First-principles data

* interstitial hydrogen near the interface between amorphous La2O3 and the underlying amorphous SiO2, at a depth of 3.1 Å in amorphous La2O3 from interface 1, bonded to 1 La + 1 O for q = +1 and to 3 La for q = -1: r²SCAN (remark: one site in one model; the H stays a proton, with its electrons on the stack's own atoms; the same calculation in HSE06 missed its lab check) effective correlation energy U for defect charge q = 0 -1.46 eV